First-principles data

CdIn$_{4}$P$_{4}$Se(01$\bar{1}$20) surface (R3m) by band alignment in G0W0 (on r²SCAN's bands) -> ionization energy (G0W0) 6.06 eV, E$_{vac}$ − E$_{CBM}$ (G0W0, most stable face) 4.76 eV
Zr$_{2}$InC MAX phase(10$\bar{1}$0) surface by r²SCAN+rVV10 -> surface energy γ 1.99 J m⁻²
Ga$_{4}$SbP$_{3}$(102) surface (I$\bar{4}$2m) by r²SCAN+rVV10 -> valence band maximum below the vacuum level 5.29 eV
PdTi$_{15}$S$_{32}$ (R3m) by r2SCAN -> density 3.25 g cm⁻³, signed distance to the hull of all other phases (positive above) 30 meV/atom, crystal binding energy relative to isolated atoms 4.91 eV per atom
Hg$_{7}$Zn$_{24}$SnS$_{32}$ (Cm) by r²SCANh -> cell volume per atom 21.1 Å^3/atom
Hf$_{2}$ZrN$_{2}$(01$\bar{1}$5) surface (R$\bar{3}$m) by BEEF-vdW, on RPBE's structures -> BEEF-vdW oxygen adsorption energy E$_{ads}$ -3.64 eV
Ca$_{2}$AuGa$_{5}$(113) surface (Amm2) by r2SCAN (remark: on the AuGa side of (113), next to Ca and Ga) -> r2SCAN energy of H$_{2}$ fragments coadsorbed on neighboring sites -0.59 eV
K3Ca2TaO6 (C2/m) by HSE06 -> calculated minimum direct band gap 5.70 eV
Ho$_{2}$Co$_{2}$SnC (Immm) by r2SCAN -> cell volume per atom 17.8 Å^3/atom
Sc$_{5}$GeS$_{5}$ (C2/m) by r²SCAN+rVV10 -> cell volume per atom 19.6 Å^3/atom
rubidium tantalate (Pm$\bar{3}$m) by r2SCAN -> compression modulus 205 GPa
Ti$_{2}$GeSi$_{3}$ (Pmmn), dilute-limit Sn incorporation by r2SCAN -> E$_{sol}$(Sn) 1.22 eV, tin solution energy E$_{sol}$ at saturation 1.22 eV, Sn-induced volume change per dopant atom 10.2 Å³